DFT results

W3Pt (space group Pm-3n) by EAM (force field) => average volume per atom 17 Å^3/atom